DFT results

r2SCAN meta-GGA gives Ge substituting for Al (next to 2 Co and 6 Fe) in FeCoAl2 (space group Pmma) (1 in 16) (remark: doubtful: the cells may be in different spin or electronic states, so their differences needn't come from the stated change) a lattice parameter a of 4.025 Å, a unit-cell edge length b of 2.826 Å, a cell length c of 8.064 Å, a mean dopant–neighbour distance over the 8 closest atoms of 2.422 Å and a change in cell volume per atom of 0.321 %.
r2SCAN meta-GGA predicts that Ga2Co (space group Cmcm) has a lattice parameter a of 3.718 Å, a unit-cell edge length b of 12.57 Å, a cell length c of 10.36 Å, a D_calc of 8.168 g/cm³, a mean distance to the closest neighbouring atom of 2.434 Å and a shortest interatomic distance of 2.351 Å.